Calculated properties

At the HSE06 hybrid DFT level, Bi₂CdTiO₆ [R3] shows a total magnetic moment per atom of 0.00 μB/atom.